the study of adsorption in HSE06 (starting from r2SCAN's structures) run on Ga2ZnSiAs4 (102) surface (I-42m, #121) finished: HSE06 adsorption energy of O = 0.49 eV, HSE06 adsorption energy of S = -0.10 eV, HSE06 adsorption energy difference ΔE_O* − ΔE_S* = 0.59 eV
the study of adsorption in HSE06 (starting from r2SCAN's structures) run on GaSiAs (Pmn21), (010) surface finished: HSE06 adsorption energy of O = 1.30 eV, HSE06 adsorption energy of S = 0.00 eV, HSE06 adsorption energy difference ΔE_O* − ΔE_S* = 1.30 eV
the study of adsorption in HSE06 (starting from r2SCAN's structures) run on In3AlN4 (Pmn21), (010) surface finished: HSE06 adsorption energy of O = 2.19 eV, HSE06 adsorption energy of S = -0.44 eV, HSE06 adsorption energy difference ΔE_O* − ΔE_S* = 2.64 eV
the study of adsorption in HSE06 (starting from r2SCAN+rVV10's structures) run on SnGa2ZnN4 (110) surface (Pmn21, #31) finished: HSE06 adsorption energy of O = 2.55 eV, HSE06 adsorption energy of S = 0.23 eV, HSE06 adsorption energy difference ΔE_O* − ΔE_S* = 2.32 eV
the study of adsorption in HSE06 (starting from r2SCAN's structures) run on Sc2Ta3Hg2C4 (P-3m1), (0001) surface finished: HSE06 adsorption energy of O = 1.82 eV
the study of adsorption in HSE06 (starting from r2SCAN+rVV10's structures) run on chalcopyrite-ordered GaSb0.5As0.5 (110) surface finished: HSE06 adsorption energy of O = 0.94 eV, HSE06 adsorption energy of S = -0.20 eV, HSE06 adsorption energy difference ΔE_O* − ΔE_S* = 1.13 eV
the study of adsorption in HSE06 (starting from r2SCAN's structures) run on Sc2GeSe (001) surface (P4/nmm, #129) finished: HSE06 adsorption energy of O = 0.98 eV
the study of adsorption in HSE06 (starting from r2SCAN+rVV10's structures) run on Cd2SnGeN4 (Pmn21), (010) surface finished: HSE06 adsorption energy of O = 2.34 eV, HSE06 adsorption energy of S = -0.09 eV, HSE06 adsorption energy difference ΔE_O* − ΔE_S* = 2.43 eV